Calculated properties

Ti3Co4Ge4 (Immm)
functional: r2SCAN
resistivity–mean free path product along the worst axis: 120 ×10⁻¹⁶ Ω m²

ZrNiIn (P-62m)
functional: r2SCAN
resistivity–mean free path product along the worst axis: 365 ×10⁻¹⁶ Ω m²

TaV2W3 (P4/mmm)
functional: r2SCAN
resistivity–mean free path product along the worst axis: 9.52 ×10⁻¹⁶ Ω m²

CaFe2AsN (Cmcm)
functional: r2SCAN
resistivity–mean free path product along the worst axis: 693 ×10⁻¹⁶ Ω m²

Ag4Au3Ge (Immm)
functional: r2SCAN
resistivity–mean free path product along the worst axis: 14.8 ×10⁻¹⁶ Ω m²

YPd4CuIn2 (R-3m)
functional: r2SCAN
resistivity–mean free path product along the worst axis: 19.8 ×10⁻¹⁶ Ω m²

Ba3PdAs4 (Immm)
functional: r2SCAN+rVV10
resistivity–mean free path product along the worst axis: 395 ×10⁻¹⁶ Ω m²

Ca6NiAg2 (P2_1/c)
functional: r2SCAN
resistivity–mean free path product along the worst axis: 44.0 ×10⁻¹⁶ Ω m²

Au4ZnBi (P4/mmm)
functional: r2SCAN
resistivity–mean free path product along the worst axis: 13.3 ×10⁻¹⁶ Ω m²

Ba3La3MgSe8 (R-3m)
functional: r2SCAN+rVV10
resistivity–mean free path product along the worst axis: 53.2 ×10⁻¹⁶ Ω m²

Pd5In3 (Pbam)
functional: r2SCAN
resistivity–mean free path product along the worst axis: 17.4 ×10⁻¹⁶ Ω m²

Ba3In4Bi2 (C2/m)
functional: r2SCAN+rVV10
resistivity–mean free path product along the worst axis: 198 ×10⁻¹⁶ Ω m²